Simulation summary

When the step in which adsorbed RuOF4 and adsorbed Zn react to give adsorbed RuOF3 and adsorbed ZnF on Ru(0001) is calculated with harmonic transition-state theory on optB88-vdW//rev-vdW-DF2 (remark: the same calculation in rev-vdW-DF2 missed its lab check on barriers; the saddle is only one stage's, and another may be higher; DFT didn't follow the whole path), the log10 of the forward rate constant in site⁻¹ s⁻¹ at 200 °C and unit coverages is 13.0, the log10 of the forward rate constant in site⁻¹ s⁻¹ at 300 °C and unit coverages is 13.0, the log10 of the forward rate constant in site⁻¹ s⁻¹ at 400 °C and unit coverages is 13.0 and the base-10 logarithm of the per-site reverse rate constant in s⁻¹ at 300 °C and unit coverages is 6.5.
We ran harmonic transition-state theory on r²SCAN+rVV10//rev-vdW-DF2 on the dissociation of adsorbed CH3CH2CH2C into adsorbed CH3CH2CHC and H on Mo(110) (remark: the same calculation in rev-vdW-DF2 missed its lab check on barriers) and found that its log₁₀ of the forward rate constant kf (s⁻¹) at 200 °C is 9.7, its log₁₀ of the forward rate constant kf (s⁻¹) at 300 °C is 10.2, its log₁₀ of the forward rate constant kf (s⁻¹) at 400 °C is 10.6 and its base-10 logarithm of the per-site reverse rate constant in s⁻¹ at 300 °C and unit coverages is 6.8.
When the step in which adsorbed RhCl(CO)2 and adsorbed B react to give adsorbed Rh(CO)2 and adsorbed BCl on Rh(211) is calculated with harmonic transition-state theory on r²SCAN+rVV10//rev-vdW-DF2 (remark: the same calculation in rev-vdW-DF2 missed its lab check on barriers; a lower path, on which other bonds change too, may exist; the barrier may be too low, as DFT didn't follow the whole path; the slab's lower magnetic state isn't used), the log10 of the forward rate constant in site⁻¹ s⁻¹ at 200 °C and unit coverages is -2.7, the log10 of the forward rate constant in site⁻¹ s⁻¹ at 300 °C and unit coverages is 0.0, the log10 of the forward rate constant in site⁻¹ s⁻¹ at 400 °C and unit coverages is 1.9 and the base-10 logarithm of the per-site reverse rate constant in s⁻¹ at 300 °C and unit coverages is 1.7.
When the loss of SiCl2 from adsorbed cyclo[CH(SiCl2)CHCHCHCH] to give Cp(ads) and SiCl2(ads) on C49-TiSi2(021) terminated by silicon (cell setting a < c < b) is calculated with harmonic transition-state theory on r²SCAN+rVV10//rev-vdW-DF2 (remark: the same calculation in rev-vdW-DF2 missed its lab check on barriers), the log₁₀ of the forward rate constant kf (s⁻¹) at 200 °C is 5.9, the log₁₀ of the forward rate constant kf (s⁻¹) at 300 °C is 7.3, the log₁₀ of the forward rate constant kf (s⁻¹) at 400 °C is 8.2 and the base-10 logarithm of the per-site reverse rate constant in s⁻¹ at 300 °C and unit coverages is 5.6.
We ran harmonic transition-state theory on r²SCAN+rVV10//rev-vdW-DF2 on dissociation of adsorbed P2 into 2 adsorbed P atoms on Ir(211) (remark: the same calculation in rev-vdW-DF2 missed its lab check on barriers; a pose with a barely broken bond is lower) and found that its log₁₀ of the forward rate constant kf (s⁻¹) at 200 °C is 11.9, its log₁₀ of the forward rate constant kf (s⁻¹) at 300 °C is 12.1 and its log₁₀ of the forward rate constant kf (s⁻¹) at 400 °C is 12.1.
We ran harmonic transition-state theory on r²SCAN+rVV10//rev-vdW-DF2 on the reaction SiHF2* → SiHF* + F* on Mo/Si-terminated tetragonal MoSi2(110) (remark: the same calculation in rev-vdW-DF2 missed its lab check on barriers) and found that its log₁₀ of the forward rate constant kf (s⁻¹) at 200 °C is 4.0, its log₁₀ of the forward rate constant kf (s⁻¹) at 300 °C is 5.6, its log₁₀ of the forward rate constant kf (s⁻¹) at 400 °C is 6.7 and its base-10 logarithm of the per-site reverse rate constant in s⁻¹ at 300 °C and unit coverages is 8.3.